First-principles data

SrZnNi(PO4)2 (P-1), at 300 K
functional: r2SCAN+U
lattice thermal conductivity along the a axis within a single 100 nm grain: 2.5 W m-1 K-1
single-grain lattice thermal conductivity κl (b axis, 100 nm grain): 1.8 W m-1 K-1
grain-interior phonon thermal conductivity parallel to c at 100 nm grain size: 1.9 W m-1 K-1

BiScTeO6 (P-31c, No. 163), free carriers (electrons)
functional: HSE06+SOC
S at carrier concentration 1e+18 cm⁻³ and T = 900 K: -661 uV/K
S at carrier concentration 1e+19 cm⁻³ and T = 900 K: -464 uV/K
S at carrier concentration 1e+20 cm⁻³ and T = 900 K: -278 uV/K
S at carrier concentration 1e+21 cm⁻³ and T = 900 K: -123 uV/K

ordered InAs0.5P0.5 (I-42d, No. 122)
functional: r²SCAN
temperature coefficient of the valence band edge at 300 K (fixed lattice): 0.13 meV/K
zero-point renormalization of the valence band maximum at fixed lattice parameters: 20 meV
valence band edge shift at 300 K (fixed lattice): 50 meV

Rh4AlSi3 (R3, No. 146)
functional: r²SCAN
ħω_ph at 50% of cumulative ρ(77 K): 14 meV